Computed values

DFT (PBEsol) predicts that the Sc2IrAg (110) surface [#225] (9.3 Å thick layer) has an electron work function of 3.8 eV.

OFR2 predicts that Ta2NbWC2 [#156] (remark: doubtful: it includes the strain energy of another functional's geometry) has an E_f of -0.5 eV atom⁻¹.

HSE06 hybrid DFT gives SnHfSi2O7 [#5] a calculated widest DOS gap near the Fermi level EF of 4.138 eV and a calculated energy of the lowest unoccupied state relative to the highest occupied state of 4.138 eV.

DD-r2SCANH predicts that scandium replacing vanadium in magnesium metavanadate (MgV2O6) [#12] (1/6 substitution) (remark: doubtful: the run may have ended in a false, metastable or unconverged electronic or spin state) has a total spin moment ms of the cell of 2 μB and a maximum local spin moment of 0.975 μB.

TM gives LaAg2Sn2 [#139] a N(E) within ~0.2 eV of EF of 0.268 states/eV per atom.

HSE06 hybrid DFT predicts that fluorine replacing oxygen (site 1 of 3) in CdZn2O3 [#9] (1/18 substitution) has a calculated widest DOS gap near the Fermi level EF of 1.508 eV and a calculated energy of the lowest unoccupied state relative to the highest occupied state of 0.000 eV.

DFT (PBEsol) gives the MoGe2O6 (001) surface [#15] (7.9 Å thick layer) a total magnetic moment per atom of 0.1 μB per atom.

DFT (PBEsol) gives CrPdAu2 [P4/mmm] a calculated energy band gap of 0.0 eV.